Computed values

formula  case  method  remark  bond-projected interatomic force constant in Cartesian coordinates [eV/Å²]
a-InGaZnO4 surface at a coverage of 6.9 OH/nm²  band of the O-H stretch of hydrogen-bonded OH bonded to Ga (one mode per cell) at the reacting site after the step O-H* + O-AlMe2* → (O)2AlMe* + CH4 (earlier: AlMe3 monomer binds at O-H and loses Me as CH4), 1.2 nm² supercell  r2SCAN+rVV10  one small patch, and a learned potential made the glass; noisy force constants; the product may have lower forms  46.7